According to r2SCAN + transition-state theory with a kT/h prefactor, near-interface V_O, SiO2 on Si-strained Si0.5Ge0.5(001) (0.9 Å into the Si0.5Ge0.5 from interface 1, total charge 0, reaction: Si-Si + H2 → Si-H + H-Si) (remark: one path at one site in one model; not checked against measurements) has a zero-point-corrected log10 of the reverse reaction rate in s⁻¹ at 125 °C of -12.0 and a zero-point-corrected log10 of the reverse reaction rate in s⁻¹ at 400 °C of -1.6. According to HISS + transition-state theory with a kT/h prefactor, regular Si–Si pair bond in the near-interface region of Si4O5N2 on Si(001) (0.1 Å into the amorphous Si4O5N2 from interface 2, total charge +1, reaction: Si-H-Si → Si-Si + H on a nearby anion) (remark: one path at one site in one model; an end point may not be fully relaxed; more than one step, with one saddle converged; the products have a lower arrangement; not checked against measurements) has a zero-point-corrected log10 of the reverse reaction rate in s⁻¹ at 125 °C of 0.3 and a zero-point-corrected log10 of the reverse reaction rate in s⁻¹ at 400 °C of 5.7. At the r2SCAN+rVV10 + transition-state theory with a kT/h prefactor level, trivalent Si center back-bonded to two Si atoms and one O atom near the interface of Si(001)/SiO2/HfO2 (0.6 Å into the Si from interface 1, the upper (001) face of Si against SiO2, total charge 0, reaction: Si-H + H2O → Si-OH + H2) (remark: one path at one site in one model; the products have a lower arrangement; not checked against measurements) shows a zero-point-corrected log10 of the reverse reaction rate in s⁻¹ at 125 °C of -6.3 and a zero-point-corrected log10 of the reverse reaction rate in s⁻¹ at 400 °C of 1.8. According to HISS + transition-state theory with a kT/h prefactor, a Si dangling bond (backed by three Si, a model of the Pb1 centre) near the interface of structural model 3 of the Si(001)/SiO2 interface (1.0 Å into the Si from interface 1, total charge +1, reaction: Si-H → bare Si + H in a nearby bond) (remark: one path at one site in one model; the same calculation in HSE06 missed its lab check) has a zero-point-corrected log10 of the reverse reaction rate in s⁻¹ at 125 °C of 5.5 and a zero-point-corrected log10 of the reverse reaction rate in s⁻¹ at 400 °C of 8.7. At the HSE06 + transition-state theory with a kT/h prefactor level, a Si dangling bond (backed by one Ge, one O and one Si) near the interface of HfO2/SiO2 on Si0.75Ge0.25(001) strained to Si (0.6 Å into the Si0.75Ge0.25 from interface 1, the upper (001) face of Si0.75Ge0.25 against SiO2, total charge -1, reaction: Si-H + H in a bond of the channel → bare Si + H2) (remark: one path at one site in one model; the bonds that change differ from those named; an end point may not be fully relaxed; more than one step, with one saddle converged; this method missed its lab check) shows a zero-point-corrected log10 of the reverse reaction rate in s⁻¹ at 125 °C of -1.7 and a zero-point-corrected log10 of the reverse reaction rate in s⁻¹ at 400 °C of 4.5. At the r2SCAN + transition-state theory with a kT/h prefactor level, an As_2O≡Ga• centre near the interface of Al2O3 on cation-terminated In0.5Ga0.5As(001) (0.5 Å into the In0.5Ga0.5As from interface 2, the lower cation-terminated (001) face of In0.5Ga0.5As against Al2O3, total charge 0, reaction: Ga-H + H′2 → Ga-H′ + HH′) (remark: one path at one site in one model; not checked against measurements) shows a zero-point-corrected log10 of the reverse reaction rate in s⁻¹ at 125 °C of 4.4 and a zero-point-corrected log10 of the reverse reaction rate in s⁻¹ at 400 °C of 8.1. According to HSE06 + transition-state theory with a kT/h prefactor, missing O atom near the interface of amorphous HfO2 with amorphous In2O3 (1.6 Å into the amorphous In2O3 from interface 2, total charge 0, reaction: the O vacancy + H2 → 2 H on its cations) (remark: one path at one site in one model; may include a change elsewhere in the stack; not checked against measurements) has a zero-point-corrected log10 of the reverse reaction rate in s⁻¹ at 125 °C of 3.1 and a zero-point-corrected log10 of the reverse reaction rate in s⁻¹ at 400 °C of 7.3. At the HISS + transition-state theory with a kT/h prefactor level, oxygen vacancy near the a-SiO2/a-InGaZnO4 interface (model 2) (1.2 Å into the amorphous InGaZnO4 from interface 1, total charge +2, reaction: H in the O vacancy + H on a nearby anion → the vacancy + H2) (remark: one path at one site in one model; not checked against measurements) shows a zero-point-corrected log10 of the reverse reaction rate in s⁻¹ at 125 °C of 10.9 and a zero-point-corrected log10 of the reverse reaction rate in s⁻¹ at 400 °C of 11.9.